Computed values

r²SCAN+SOC run on trigonal Zr₂CuAsP (P3m1, no. 156) finished: mean atomic volume = 17.3 Å³/atom